{"compound": "Sc3AlN4", "space_group": "R-3m", "method": "r²SCAN", "calculated energy gap [eV]": 0.6}
{"compound": "PtSnSe3", "space_group": "Pnma", "method": "HSE", "calculated energy gap [eV]": 0.0}
{"compound": "Cr2IrSe5", "space_group": "P2_1/m", "method": "r2SCAN+rVV10", "calculated energy gap [eV]": 0.3}
{"compound": "CrOsO4", "space_group": "I4_1md", "method": "HSE", "calculated energy gap [eV]": 0.8}
{"compound": "CoCrZrO5", "space_group": "P2_1/c", "method": "r2SCAN+U", "calculated energy gap [eV]": 1.5}
{"compound": "ErYO2(SeO4)", "space_group": "P-1", "method": "r2SCAN+rVV10", "remark": "4f levels left out", "calculated energy gap [eV]": 4.1}
{"compound": "As9F", "space_group": "R3", "method": "r2SCAN+rVV10", "calculated energy gap [eV]": 1.6}
{"compound": "Lu3Be2Si3", "space_group": "Cmcm", "method": "r²SCAN", "calculated energy gap [eV]": 0.0}